monolayer of MoS2, then modified (added O: 5.7 per nm²), recoil ejection of MoO6S from the surface, 1.40 nm² cell, 0 K, initial velocity along the outward normal given to the whole MoO6S unit, which is anchored by 1 Mo-O bond and whose Mo sits 2.66 Å below the top atom by r²SCAN molecular dynamics (remark: not checked against measurements; may be off, as the trajectory didn't conserve energy well) → outward kinetic energy left to the MoO6S once it has escaped (estimated after a recoil of 2.389 eV) 0.07 eV